Calculated properties

We ran MS1 on Sr<sub>4</sub>IrO<sub>6</sub> in R-3c and found that its maximum atom-resolved spin moment is 0.616 μ_B.

We ran TASK on NaCu3Hg2Ge2S8 in C2 (remark: doubtful) and found that its hole eff. mass (directional harmonic avg.) is 0.569 m_e.

When a (11-20)-oriented CsNaPH surface in P3m1 (20.3 Å film) is calculated with HSE06, the calculated band gap is 1.57 eV.

We ran PET-OMat-S (machine-learned potential) on a neutral native chlorine interstitial in CsPbBiCl<sub>6</sub> in P312 (27-atom cell, from the pure elements) and found that its formation energy is -0.06 eV.

When Pd substituting for Ni in ZrNi4In in F-43m (1 in 16) is calculated with r2SCAN, the a-axis lattice constant is 6.901 angstrom, the average distance from the dopant site to its 6 nearest neighbors is 2.515 angstrom and the volumetric strain based on volume per atom is 1.753 %.

We ran r2SCAN on Y2HfC3 in C2/m and found that its atomic volume is 14.9 Å³ per atom.

When a neutral O vacancy (4-fold site) in PtAgBi2O6 in R3 (30-atom cell) is calculated with r2SCAN, the electronic density of states near the Fermi level (within about 0.4 eV) is 0.321 states/eV per atom.

We ran HSE06 on a (100)-oriented Pt<sub>5</sub>Zn<sub>2</sub>Al surface in Pbam (10.8 Å film) and found that its calculated band gap is 0.00 eV.

We ran LDA on RbMnCl<sub>3</sub> in P4/mbm (remark: not the ground state) and found that its magnetization M is 1.00 μ_B/atom.

We ran HSE06 on a (010)-oriented HgSbTeI surface in Cm (8.5 Å film) and found that its conduction band minimum below the vacuum level is 3.87 eV.

When Ta2WGe3Si3 in C2 is calculated with r2SCAN, the electronic density of states near the Fermi level (within about 0.4 eV) is 0.276 states/eV per atom.

We ran r2SCAN on a thin (10-10)-oriented layer of Ti<sub>2</sub>NiAl<sub>3</sub> (about 9 Å thick (on the ordered crystal's own axes)) (remark: doubtful) and found that its WF is 4.07 eV.

We ran PET-OMat-S (machine-learned potential) on a neutral silicon-on-tin antisite defect in ordered Sn<sub>0.0625</sub>Ge<sub>0.875</sub>Si<sub>0.0625</sub> in P3m1 (64-atom cell, from the pure elements) and found that its formation energy is -0.24 eV.

When ordered WSe<sub>1.5</sub>Te<sub>0.5</sub> in Pm is calculated with r²SCAN+D3(BJ), the ΔH<sub>f</sub> is -0.43 eV/atom.

We ran PBEsol on MgCu<sub>4</sub>Bi in F-43m and found that its Poisson's ratio from the Hill-averaged bulk and shear moduli is 0.343.

We ran r²SCAN+rVV10 on a neutral oxygen interstitial in ordered Hf<sub>0.5</sub>Zr<sub>0.5</sub>Ga in C2 (32-atom cell) and found that its electronic density of states near the Fermi level (within about 0.4 eV) is 0.451 states/eV per atom.

When MnSbTe in P3m1 is calculated with HSE06 (remark: doubtful: it includes the strain energy of another functional's geometry), the ΔH<sub>f</sub> is -0.05 eV/atom.

We ran GAM on In substituting for Nb in C15 NbCr2 in Fd-3m (1 in 8) and found that its electronic density of states near the Fermi level (within about 0.4 eV) is 0.965 states/eV per atom.

When zinc substituting for aluminum (site 2 of 2) in Al<sub>2</sub>B<sub>4</sub>N<sub>5</sub>As in R3 (1 in 8) is calculated with optPBE-vdW, the net spin magnetization integrated over the cell is 0.999 μ_B and the maximum atom-resolved spin moment is 0.173 μ_B.

We ran r2SCAN on a (010)-oriented Ir<sub>6</sub>Zn<sub>5</sub>Ge surface in Cmmm (6.4 Å film) and found that its electronic density of states near the Fermi level (within about 0.2 eV) is 0.641 states/eV per atom.

When tin substituting for germanium (9-fold site) in Ta<sub>4</sub>Pt<sub>5</sub>Ge<sub>5</sub> in P1 (1 in 10) is calculated with r2SCAN, the a-axis lattice constant is 6.065 angstrom, the unit cell dimension b is 7.363 angstrom, the unit-cell parameter c is 7.341 angstrom, the average distance from the dopant site to its 9 nearest neighbors is 2.910 angstrom and the volumetric strain based on volume per atom is 1.149 %.

When a (110)-oriented AuAgCu<sub>2</sub> surface in Pmmm (4.4 Å film) is calculated with r2SCAN, the WF is 4.86 eV.

Experiment gives undoped SiC (21R, R3m) a band gap of 2.86 eV (4.2 K, indirect, exciton gap (exciton binding energy not added)). We ran PBEsol on indium substituting for silicon (site 5 of 7) in 21R-SiC (14.3% In) and found that its calculated widest gap in the density of states around E<sub>F</sub> is 0.286 eV and its calculated energy of the lowest unoccupied state relative to the highest occupied state is 0.000 eV.

When a (010)-oriented ordered Sr<sub>0.5</sub>Ca<sub>0.5</sub>Ga surface in Amm2 (8.5 Å film) is calculated with HSE06, the WF is 2.74 eV.

We ran r2SCAN on a neutral vacant cobalt site (next to 4 Co, 4 Rh and 4 W) in TiWRh<sub>3</sub>Co<sub>3</sub> in P-4m2 (32-atom cell) and found that its electronic density of states near the Fermi level (within about 0.4 eV) is 0.800 states/eV per atom.

We ran PBEsol on Ti3TaRu4 in P4/mmm and found that its second-order elastic constant C<sub>33</sub> is 432.5 GPa, its second-order elastic constant C<sub>44</sub> is 95.61 GPa, its Poisson's ratio from the Hill-averaged bulk and shear moduli is 0.302, its aggregate compressional wave velocity V<sub>P</sub> is 6.092 km/s, its polycrystalline shear wave velocity is 3.241 km/s and its θ<sub>D</sub> from the mean sound velocity is 442.6 K.

We ran SevenNet-0 (machine-learned potential) on tellurium substituting for sulfur in AgPS in Pnma (1 in 8) and found that its ΔE<sub>sub</sub> is 0.20 eV.

We ran PBEsol on vanadium substituting for titanium in Y<sub>2</sub>TiInN in P4/mmm (25% V) and found that its electronic density of states near the Fermi level (within about 0.4 eV) is 0.649 states/eV per atom, its DOS spin polarization near E<sub>F</sub> is 4.23 %, its net spin magnetization integrated over the cell is 4.874 μ_B and its maximum atom-resolved spin moment is 1.319 μ_B.

We ran v2-sregTM on a neutral magnesium-on-aluminum antisite defect in Mg<sub>2</sub>TaAlB<sub>8</sub> in P6/mmm (48-atom cell) and found that its electronic density of states near the Fermi level (within about 0.4 eV) is 0.168 states/eV per atom.

We ran r²SCAN+rVV10 on Co<sub>5</sub>Pt<sub>2</sub>Pd in I4/mmm and found that its electronic density of states near the Fermi level (within about 0.4 eV) is 0.831 states/eV per atom, its DOS spin polarization near E<sub>F</sub> is -70.76 % and its maximum atom-resolved spin moment is 2.173 μ_B.

When the (010) surface of CuAlSSe in Cc (11.5 Å film) is calculated with HSE06, the calculated minimum direct band gap is 2.943 eV.

We ran r²SCAN+D3(BJ)-ATM on niobium substituting for zirconium (site 1 of 2) in Zr<sub>4</sub>ZnGaC<sub>2</sub> in P-6m2 (1 in 16) and found that its ΔE<sub>sub</sub> is 0.21 eV.